First-principles data

Formula	Case	Functional	Shortest S(adsorbate)–Ir(surface) bond length [Å]	Largest S(adsorbate)–Ir(surface) bond distance [Å]	Height relative to the topmost heavy atom of the surface before adsorption [Å]
(111) surface of iridium with 25% of its fcc hollows occupied by oxygen in a 2×2 superstructure	S atom (bonded to 3 Ir of the surface) of adsorbed atomic S, coverage 0.98 per nm²	r²SCAN+rVV10	2.28	2.30	0.5